ScSi2O6 (P3); r2SCAN meta-GGA; average volume per atom 13.8 Å³ per atom
YCoSn (Pnma); r2SCAN meta-GGA; net magnetization 0.00 μB per atom
KYMo3O8 (R-3m); r2SCAN+rVV10; E_f -2.48 eV per atom
RhTaMoO7 (P21/c); r2SCAN+rVV10; E_f -2.17 eV per atom
RhPdSn (Pnma), (201) face; r2SCAN meta-GGA; vacuum work function 4.60 eV
Na6Cd2O2(O2)3 (P-6m2); G0W0 from HSE06; min. Eg^dir (G0W0, HSE06 start) 3.64 eV; excess of the smallest direct quasiparticle bandgap over the fundamental one in one-shot GW from HSE06 0.00 eV
ZrWS5 (P21/m); r2SCAN+rVV10; mass density 5.14 g/cc; E_hull (compound itself excluded from the hull) 127 meV atom⁻¹; cohesive energy per atom 5.34 eV per atom; DOS at the Fermi level 0.11 per eV per atom
Zr(CO3)2 (P42/nmc); r2SCAN+rVV10; calculated VBM–CBM gap 4.55 eV
ReRu2OsIr4 (Amm2); r2SCAN meta-GGA; mass density 19.97 g/cc; E_hull (compound itself excluded from the hull) 13 meV atom⁻¹; cohesive energy per atom 7.20 eV per atom; DOS at the Fermi level 0.79 per eV per atom
BaAs2O6 (Fd-3m); a fit to the RPA's screening (on r2SCAN's bands); reciprocal screening length 1.43 Å⁻¹
Sc2TiSnO6 (P63/mcm); r2SCAN+rVV10; average volume per atom 14.7 Å³ per atom
Zr3Cu5 (I4/mmm); r2SCAN meta-GGA; mass density 7.77 g/cc; E_hull (compound itself excluded from the hull) 103 meV atom⁻¹; cohesive energy per atom 4.65 eV per atom; DOS at the Fermi level 0.89 per eV per atom